Simulation summary

Q: What does r²SCAN give for FeCoTlAs2 [P4/nmm]?
A: The magnetic moment is 0.0 Bohr magnetons per atom.

Q: What does r²SCAN give for Cd4Pt [I4/m]?
A: The magnetic moment is 0.0 Bohr magnetons per atom.

Task: estimate the r²SCAN result for Ni4FeCe [Cmmm].
Answer: magnetic moment 0.6 Bohr magnetons per atom
In the lab, Ni4FeCe (P6/mmm) shows a saturation moment per atom of 0.503 μB.

Task: estimate the r²SCAN result for Sn4Au5Mn4 [P-43m].
Answer: magnetic moment 1.3 Bohr magnetons per atom

Task: estimate the r2SCAN+U result for V3NaO8 [C2/c].
Answer: magnetic moment 0.0 Bohr magnetons per atom

Q: What does r²SCAN give for LiBC4N4 [P-43m]?
A: The magnetic moment is 0.0 Bohr magnetons per atom.

Q: What does r²SCAN give for marcasite LiO2?
A: The magnetic moment is 0.0 Bohr magnetons per atom.

Q: What does r2SCAN+rVV10 give for BiIO4 [C2/m]?
A: The magnetic moment is 0.0 Bohr magnetons per atom.

Task: estimate the r²SCAN result for MnCuO3F [Imma].
Answer: magnetic moment 0.0 Bohr magnetons per atom

Task: estimate the r²SCAN result for V5CdRb4O15Cl [P4].
Answer: magnetic moment 0.0 Bohr magnetons per atom

Task: estimate the r²SCAN result for BeSc [Pm-3m].
Answer: magnetic moment 0.0 Bohr magnetons per atom

Task: estimate the PBE result for W3Zn2MgO12 [R3m].
Answer: magnetic moment 0.0 Bohr magnetons per atom

Task: estimate the r²SCAN result for Ca3Cu4Si [Cmcm].
Answer: magnetic moment 0.0 Bohr magnetons per atom

Task: estimate the r2SCAN+D4 result for AuCl [Cmme].
Answer: magnetic moment 0.0 Bohr magnetons per atom

Task: estimate the r2SCAN+rVV10 result for Ti4Ta5C8Cl2 [P3m1].
Answer: magnetic moment 0.0 Bohr magnetons per atom

Task: estimate the r²SCAN result for CeFeB2 [Pnma].
Answer: magnetic moment 0.0 Bohr magnetons per atom